With r2SCAN (on a learned potential's structures, which DFT didn't relax again where its forces were small, with any size correction from that potential's own relaxations), we obtain for ZrCa2S4 (Cmmm) (ion: Ca, by: vacancy, directions: 1) a Ca migration energy E_m (vacancy mechanism) of 0.91 eV.